rev-vdW-DF2 run on step H2O* + Cl* → HCl* + OH* on Mo(110) with a preadsorbed Cl coverage of 5.3 nm⁻², 1.12 nm² surface supercell (remark: the saddle has no imaginary mode on a rigid slab; the layer rearranges into a higher form than its reference, and a lower one may exist) finished: length of the breaking O-H bond in the transition state = 2.17 Å, d_TS(H-Cl), forming bond = 1.32 Å, transition-state net Bader charge of the adsorbate = -0.60 e, ΔE_ZPE‡ for the forward reaction = -0.11 eV